According to TASK, an O vacancy near the interface of SiO2 on relaxed Si0.5Ge0.5(001) (3.1 Å into the amorphous SiO2 from interface 1, at a site bonded to 2 Si) (remark: one site in one model; one charge is only metastable; not converged with the cell's size; the same calculation in HSE06 missed its lab check) has an E(+2/+1) − EV, with EV of Si0.5Ge0.5 of -0.99 eV and an E(+2/0) − EV, with EV of Si0.5Ge0.5 of -1.92 eV.
According to TASK, P on Ge's site with added H near the interface of pseudomorphic Si0.5Ge0.5 on Si(001) (depth in Si0.5Ge0.5 = 3.5 Å, relative to interface 1) (remark: one site in one model; one charge is only metastable; the passivant doesn't stay bonded at the defect; the same calculation in HSE06 missed its lab check) has an E(+2/+1) − EV, with EV of Si0.5Ge0.5 of -0.28 eV, an E(+2/0) − EV, with EV of Si0.5Ge0.5 of -0.34 eV and an E(+1/0) − EV, with EV of Si0.5Ge0.5 of -0.40 eV.
At the HISS level, an interstitial H defect in the near-interface region of a HfO2/SiO2/Si0.5Ge0.5(001) stack with the Si0.5Ge0.5 strained to match Si (1.3 Å deep in a-SiO2 from interface 1 (top (001) surface of Si0.5Ge0.5), bonded to 1 Si at q = +1, to 1 Si at q = -1) (remark: one site in one model; a metastable level in HSE06; its rebonding leaves an atom further out short of a bond; not converged with the cell's size; the same calculation in HSE06 missed its lab check) shows an E(+1/0) − EV, with EV of Si0.5Ge0.5 of 0.12 eV.